DFT results

amorphous InGaZnO4 (a-InGaZnO4), O atom (bonded to 2 In, 1 Ga and 1 Zn at 1.89 to 2.30 Å), pristine, quenched model 1 by HSE06 on r²SCAN geometries (remark: such values missed their lab check; a learned potential made the glass) -> nuclear quadrupole coupling constant C_Q of ¹⁷O -2.86 MHz